Simulation summary

compound; symmetry; system; functional; remark; result
gas-phase dissociation ZrH(NHMe)3⁻ → Zr(NHMe)3⁻ + H; -; -; ωB97M-V//ωB97X-D3(BJ); "not checked against measurements; the ion is at best metastable"; dissociation energy (T = 0 K) 2.84 eV
AsPt5Tl; P4/mmm; r2SCAN-optimized geometry; HSE06 + Boltzmann transport with a constant relaxation time; "the same calculation in r2SCAN missed its lab check on Hall coefficients for a constant mean free path; a component's sign depends on the scattering that is assumed"; "weak-field ordinary Hall coefficient at 295 K with the magnetic field along the a axis 8.53 ×10⁻¹⁰ m³/C; 295 K low-field ordinary Hall coefficient (B along c, electrons negative, holes positive) 2.68 ×10⁻¹⁰ m³/C; directional mean of the ordinary Hall coefficient for ωcτ ≪ 1 at 295 K (RH < 0 for electrons) 6.58 ×10⁻¹⁰ m³/C"
zincblende gallium monoarsenide; F-43m; Si_As center, q = -1, n_def = 1 × 10²⁰ cm⁻³, no scattering by free carriers; r²SCAN + T-matrix and Boltzmann transport; "this method missed its lab check on dopants that give free carriers; the defect's scattering is probably a little low"; "lattice contribution to the thermal conductivity at 200 K 55.0 W m-1 K-1; lattice contribution to the thermal conductivity at 400 K 26.9 W m-1 K-1; lattice contribution to the thermal conductivity at 600 K 17.4 W m-1 K-1"
Sc–W pair (neutral atoms, isolated); -; energetically lowest electronic state obtained; scalar-relativistic r²SCAN; -; "highest occupied orbital eigenvalue εH at 0.7 Å -4.72 eV; highest occupied orbital eigenvalue εH at 0.8 Å -5.51 eV; highest occupied orbital eigenvalue εH at 0.9 Å -5.11 eV; highest occupied orbital eigenvalue εH at 1 Å -4.63 eV; highest occupied orbital eigenvalue εH at 1.1 Å -4.38 eV; highest occupied orbital eigenvalue εH at 1.2 Å -4.31 eV"
InGaZnO4 with an amorphous structure; -; "Ga atom (neighbours O at 1.87, 1.88, 1.90 and 1.95 Å; nearest metal In at 3.01 Å; 2.47 Å from the defect) at interstitial H (charge +1; as a hydroxyl; nearest metals Ga at 2.5 Å, In at 2.6 Å, In at 2.8 Å, Zn at 2.8 Å and Ga at 2.8 Å)"; DFT (r2SCAN); "such values missed their lab check; a learned potential made the glass"; "⁷¹Ga quadrupole coupling C_Q (eQV_zz/h) -23.9 MHz; EFG tensor asymmetry 0.61"
gaseous AuF3⁻; -; doublet, anion of: gold trifluoride; ωB97X-D3(BJ); -; "harmonic vibrational wavenumber (mode 1 of 6, in increasing order) 117 cm⁻¹; harmonic vibrational wavenumber (mode 2 of 6, in increasing order) 170 cm⁻¹; harmonic vibrational wavenumber (mode 3 of 6, in increasing order) 178 cm⁻¹; harmonic vibrational wavenumber (mode 4 of 6, in increasing order) 425 cm⁻¹; harmonic vibrational wavenumber (mode 5 of 6, in increasing order) 511 cm⁻¹; harmonic vibrational wavenumber (mode 6 of 6, in increasing order) 539 cm⁻¹"
amorphous In-Zn oxide (In:Zn = 1:5); -; "In atom (bonded to 5 O; 2.27 Å from the defect) at an O vacancy holding one H (charge -1; as H on metal; the missing O was bonded to 1 In and 3 Zn; nearest metals Zn at 1.8 Å, Zn at 2.2 Å, In at 2.3 Å, Zn at 2.5 Å and Zn at 3.1 Å)"; DFT (r2SCAN); "not checked against measurements; a learned potential made the glass; it may ionize in a larger cell; metals trap two of the electrons, and in HSE06 such forms are almost never as stable as charge +1; without the cell's charged background, about 0.2 eV higher per unit of positive charge; with the core hole its sign may differ"; "initial-state In 1s core-level binding energy shift relative to the In average in the defect-free film 0.13 eV; ΔEB(In 1s, initial state) with respect to the same site in the defect-free cell 0.00 eV"
the reaction Al(C2H5)2* → Al(C2H5)* + C2H5* on Al/Co-terminated CoAl(110); -; -; rev-vdW-DF2; -; "Al-C separation at the saddle point for the dissociating bond 2.40 Å; transition-state imaginary-mode wavenumber with immobile slab atoms, sign dropped 40 cm⁻¹; net Bader charge of the adsorbate at the transition state 0.59 e; ΔE_ZPE‡ for the forward reaction -0.01 eV"
SiC (carborundum); P63mc; 4H, tensile loading ∥ [2-1-13], uniaxial stress state; DFT (PBEsol); not checked against measurements; engineering tensile strain at peak stress 17.5 %
acid hydrolysis of the Si–N bond in the silicon nitride cluster model Si(NH2)2F-NHSiH3 by H3O⁺ in aqueous solution; -; 1 further explicit water, etchant at 1 mol/L, associative path; LC-ωPBE-D3(BJ)/SMD//B3LYP-D4; "this method missed its lab check; the change with temperature is unreliable; probably overstates the barrier, as another protonated group would leave first; with so few waters the separated reactants lie too high, so the etchant seems too reactive; ωB97M-V's Si-N barriers are far below those from measured etch rates"; "lg(k/s⁻¹) per bond from Eyring theory at 80 °C and c(etchant) = 1 mol/L 2.2; lg(k/s⁻¹) per bond from Eyring theory at 160 °C and c(etchant) = 1 mol/L 3.9"
Ir(211) with adsorbed SiH2OC(CH3)(CHC(CH3)(O)); -; -; rev-vdW-DF2; "this method missed its lab check; a pose with a barely broken bond is lower; some starts fell apart, so it may be short-lived"; formation energy referenced to gas-phase CH4, H2O, SiH4 and H2 1.43 eV
near-interface Al_In plus H in an a-HfO2/a-In2O3 stack; -; d_int = 3.0 Å (in a-In2O3, from interface #1); DFT (r2SCAN); "one site in one model; not checked against measurements"; "Eb(H) at constant q = +2 (vs. free H atom, Eb > 0 means bound) 3.85 eV; Eb(H) at constant q = +1 (vs. free H atom, Eb > 0 means bound) 4.84 eV; energy gain on capture of a free H atom (positive if bound), Fermi level at the a-In2O3 valence band maximum 4.91 eV; energy released on binding a free H atom, with the Fermi level at mid-gap of amorphous In2O3 4.35 eV; binding energy with respect to atomic H (positive = exothermic binding) at EF = EC of amorphous In2O3 4.05 eV"